DFT results

## single Ne atom on a freestanding 1H-WSe2 monolayer with one Se vacancy in the top surface
rev-vdW-DF2 on r2SCAN+rVV10 geometries results
remark: r2SCAN+rVV10 missed its lab check on the few such cases measured
physisorption energy on the upper side, negative if bound: -0.061 eV

## atomic H on the Si-terminated hexagonal MoSi2(10-11) surface, most favorable site, 1.4 H atoms nm⁻²
RPBE on rescaled rev-vdW-DF2 geometries results
remark: the same calculation in rev-vdW-DF2 missed its lab check on pure metals
adsorption energy of H relative to ½ H2(g) (negative = exothermic): -0.32 eV

## clean GaSb (110), reaction As4(g) → As4* (adsorption of a growth species), A = 1.58 nm² per surface cell
HSE06-D3(BJ)//r2SCAN+rVV10 results
remark: not checked against measurements
adsorption energy Ead (more negative means stronger binding): -1.24 eV

## one H2 molecule on free-standing monolayer 1H-MoSe2 with a vacancy of one Mo and three of its Se neighbours (cut from the upper face)
HSE06-D3(BJ) on r2SCAN+rVV10 geometries results
remark: r2SCAN+rVV10 missed its lab check on the few such cases measured; the defect has reconstructed, with an atom moved to another site; the molecule can also react with the sheet
physisorption energy on the upper side, negative if bound: -0.104 eV

## clean (111) surface of silicon in its 2×2 adatom reconstruction, reaction InCH3(g) → InCH3* (adsorption of a growth species), A = 1.54 nm² per surface cell
r2SCAN+rVV10 results
remark: not checked against measurements; includes a rearrangement of the surface
adsorption energy Ead (more negative means stronger binding): -2.03 eV

## one H2 molecule on free-standing monolayer h-BN with a 13-atom hole (the three rings about one B) whose 9 rim atoms each carry one H
RPBE-D3(0) on r2SCAN+rVV10 geometries results
remark: r2SCAN+rVV10 missed its lab check on the few such cases measured
energy of the physisorbed state relative to the separated adsorbate and surface: -0.105 eV